First-principles data

LiScCoSb [F-43m]
functional: r2SCAN
avg. Bader vol. (Li): 3.1 Å^3
avg. Bader vol. (Sc): 11.4 Å^3
avg. Bader vol. (Co): 17.6 Å^3
avg. Bader vol. (Sb): 27.8 Å^3

Cl5FeNi [C2/c]
functional: r2SCAN+U+rVV10
electron DOS mass mde: 2.2 m0
effective density of states in the conduction band at 300 K: 8e+19 per cm³
E(next same-spin CB) − E(lowest CB): 0.08 eV
energy separation to the opposite-spin conduction band minimum: 1.07 eV
effective mass of holes: 2.1 m0
valence band DOS mass: 3.1 m0

Br4KORe [C2/m]
functional: r2SCAN+rVV10
E_f: -1.14 eV/atom

GeNi2Y [Pnma]
functional: r2SCAN
electric field gradient Vzz at Y: 5.52 ×10²¹ V/m²
quadrupole asymmetry parameter for yttrium: 0.56
electric field gradient Vzz at Ni: -1.94 ×10²¹ V/m²
quadrupole asymmetry parameter for nickel: 0.32
magnitude of the Ni quadrupole coupling constant: 7.59 MHz
highest Ni NQR frequency: 3.86 MHz

Zr2Zn3Al [P63/mmc]
functional: r2SCAN
avg. Bader vol. (Zr): 16.8 Å^3
avg. Bader vol. (Zn): 17.7 Å^3
avg. Bader vol. (Al): 14.0 Å^3

CsGeTe3Yb [Cmcm]
functional: r2SCAN+rVV10
volume: 37.6 Å³ per atom

GeIrNi2 [P4/mmm]
functional: r2SCAN
ħω_p (intraband, unscreened): 3.44 eV
lowest bare plasma energy over all polarisations: 3.11 eV
first (lowest) plasmon energy: 18.63 eV
quasi-static Q_LSPR (−ε1/ε2) at 633 nm: 0.10
fraction of incident sunlight absorbed by an opaque specimen: 37 %
luminous transmittance T_lum for a 10 nm thin film: 16 %

CoFe4Rh3 [P4/mmm]
functional: r2SCAN
real part of the relative permittivity at 633 nm: 5.3
imaginary part of the dielectric function at 633 nm: 24